DFT results

[HSE06] oxygen interstitial (O_i) in low-density amorphous InGaZnO4, density 5.24 g/cc, at a site where it rests at charge 0 as a peroxide ion, with O bonded to Ga at 1.99 Å, In at 2.21 Å, and O bonded to Zn at 2.07 Å, In at 2.25 Å, Zn at 2.29 Å (remark: a learned potential made the glass; not checked against measurements, and a related check on crystals missed; a single hole may be bound too weakly; one site in one model; includes a lasting rearrangement of the glass; a lower form of another sort isn't counted): effective correlation energy U_eff = -1.59 eV
[HISS] C interstitial near the SiO2/4H-SiC(11-20) interface, within the a-SiO2 film, 0.9 Å away from interface no. 1, (1 C, 2 Si)-coordinated at net charge +2, (1 C, 2 Si)-coordinated at net charge -2 (remark: one site in one model; includes a wider rearrangement of the stack; its depth differs with its charge; the same calculation in HSE06 missed its lab check): effective correlation energy U (negative for negative-U behavior), charge state +1 = 1.11 eV